First-principles data

TPSS gives LiLuPdGe (F-43m) a m$_h$* (harmonic average over directions) of 0.206 m₀.
r2SCAN predicts that SrNiRuSiGe (Imm2) (3 + 3 superlattice) has a crystallographic density D$_x$ of 6.407 g/cc, an average nearest-neighbor distance of 2.536 Å, a lattice parameter a of 4.046 Å, a unit-cell edge length b of 4.054 Å, a lattice parameter c of 33.00 Å and an average distance between Ge and its 4 nearest neighbours of 2.401 Å.
MN15-L predicts that BaSi$_2$SrZn$_2$ (P4mm) has a reflectance R at λ = 589 nm of 52.61 %, a n at 589 nm of 4.304, an extinction coefficient at 589 nm of 2.863, a n at 193 nm of 0.850 and an extinction coefficient at 193 nm of 1.833.
PBEsol+D3(BJ) predicts that AgCs$_3$CuI (P4/mmm) (1/1 superlattice) (remark: doubtful: it includes the strain energy of another functional's geometry) has an enthalpy of formation of -0.3 eV per atom.
PBEsol gives WV2Re2Al (Pm) (2 + 2 superlattice) an electronic density of states near the Fermi level (within about 0.4 eV) of 0.610 states/eV per atom.
PBEsol predicts that CoMnN$_2$ (P-4m2) (2/2 superlattice) has an electronic density of states near the Fermi level (within about 0.4 eV) of 0.753 states/eV per atom.
PBEsol predicts that Co$_3$MoNb$_4$ (P4/mmm) has a crystallographic density D$_x$ of 9.302 g/cc, an average nearest-neighbor distance of 2.647 Å, a lattice parameter a of 3.172 Å, a lattice parameter c of 11.43 Å and an average distance between Nb and its 14 nearest neighbours of 2.835 Å.
PET-OMat-S (machine-learned potential) gives AgH$_4$Li$_3$Se$_4$ (P2) an atomic volume of 19 A^3/atom.
PBEsol predicts that ordered Os$_4$Al$_{0.5}$Ga$_{0.5}$ (P4/m) (1/1 superlattice) has a calculated bandgap of 0.0 eV.
HSE06 predicts that Bi$_2$Cs$_3$K$_2$Rb (P3m1) has an atomic volume of 53 A^3/atom.
r2SCAN predicts that NiRh$_2$W (I4/mmm) has an enthalpy of formation of -0.2 eV per atom.
HSE06 gives LaTaO4 (P2/c) a calculated bandgap of 5.5 eV.